With DFT-HSE06, we obtain for TiNbSiC in P-6m2 (keeping the TiNbGaC lattice) a theoretical band gap of 0.00 eV. Calculations on trigonal Se in P3121 with r²SCAN+D3(BJ) yield a lattice constant a of 4.326 Å, a lattice constant c of 5.022 Å, a density of 4.835 g/cm³, a mean distance to the nearest neighbour of 2.383 Å, a shortest distance from Se to its first shell of neighbours of 2.383 Å and a longest distance from Se to its first shell of neighbours of 2.383 Å. Experimentally, it has a = 4.364, c = 4.959 Å (gray, hexagonal) and a density of 4810 kg/m³, or 4.81 g/cm³ (grey). Calculations on Ti3GeTe8 in P2 with DFT-PBEsol yield a density of states within about 0.4 eV of the Fermi level of 0.636 states/eV per atom, a shear modulus (Hill average) of 21.95 GPa, a Young's modulus (Hill average) of 58.26 GPa, a highest zone-centre vibration of the computed cell of 262.9 cm⁻¹, a Poisson's ratio (Hill average) of 0.327 and a longitudinal speed of sound in a polycrystal of 3.651 km/s. With DFT-PBEsol, we obtain for RbNa2YCl6 in R3 (remark: without LO-TO splitting) a top optical phonon of 263 cm-1. With MACE-MPA-0 (machine-learned potential), we obtain for SrTa2Si2C in P4/mmm a lowest optical phonon at the zone centre (negative if imaginary) of 84.71 cm⁻¹. With DFT-PBEsol, we obtain for BeZn5S4Se2 in P3m1 a volume of 19.3 Å³/atom. With MACE-MPA-0 (machine-learned potential), we obtain for scandium niobate in C2/m (biaxial ε∥ = +0.8%, (001) plane) a volume of 14.4 Å³/atom. Calculations on BiSb3SeTe5 in R3m with r²SCAN+D3(BJ)-ATM yield a theoretical band gap of 0.33 eV. Calculations on LiCd2InSe4 in I-42m with LAK (remark: doubtful: it includes the strain energy of another functional's geometry) yield an energy of formation of -0.95 eV/atom. Calculations on RbYSTe in R3m with LAK yield a hole mass (harmonic mean over directions) of 0.488 m_e. Calculations on FeCo2In3Ga in C2/m with DFT-r2SCAN (remark: doubtful) yield a net moment of 0.03 μB/atom. With DFT-HSE06, we obtain for disodium cyanamide in C2/m a theoretical band gap of 4.51 eV. Calculations on Ge3S2Se in Immm with PET-MAD-S 1.6 (machine-learned potential) yield an energy of formation of -0.15 eV/atom. Calculations on ZrWS3Te in P3m1 with vdW-DF2 yield an energy of formation of -0.84 eV/atom. With DFT-r2SCAN, we obtain for HfPt5Al in P4/mmm a density of states within about 0.2 eV of the Fermi level of 0.300 states/eV per atom. Calculations on B2AsSb in P-4m2 with DFT-r2SCAN (remark: without LO-TO splitting) yield a top optical phonon of 680 cm-1. With r²SCAN+D3(BJ), we obtain for Bi2S2Te in C2/m (-0.75% uniaxial deformation along [100]) a lattice constant a of 7.145 Å, a lattice constant b of 4.167 Å, a lattice constant c of 9.936 Å, a density of 7.042 g/cm³, a mean distance to the nearest neighbour of 2.837 Å and a shortest distance from S to its first shell of neighbours of 2.740 Å. Calculations on LaYLuAlO6 in R3 with HSE12s yield a theoretical band gap of 6.38 eV. With DFT (LDA), we obtain for Cs2MoOF5 in I4mm a largest spin moment on one atom of 0.943 μB. With PET-OMAD-S (machine-learned potential), we obtain for AlInSSe2 in Cc an energy of formation of -0.68 eV/atom. Calculations on ScBiSe2Cl2 in Cm with mBEEF (remark: doubtful: it includes the strain energy of another functional's geometry) yield an energy of mixing from BiSeCl and ScSeCl in the P63mc structure of -38.55 meV/atom. Calculations on ordered Ba2ZnSb1.5P0.5 in Cm with r²SCAN+rVV10 yield an energy of formation of -1.06 eV/atom. Calculations on bismuth tetratitanate in C2/m (-1% uniaxial deformation along [010]) with DFT-HSE06 yield a theoretical band gap of 3.60 eV. As measured, unstrained Bi2Ti4O11 (monoclinic, C2/c) has an optical gap of 3.24 eV (powder, UV-Vis diffuse reflectance). With DFT-PBEsol, we obtain for TaIr7 in Fm-3m a phonon-limited resistivity at 300 K of 9.7 μΩ cm.